Task: estimate the MACE-MPA-0 (machine-learned potential) result for BaLaZr2O5 [P4/mmm] (remark: without LO-TO splitting).
Answer: highest-frequency Γ mode without LO–TO splitting 501 cm⁻¹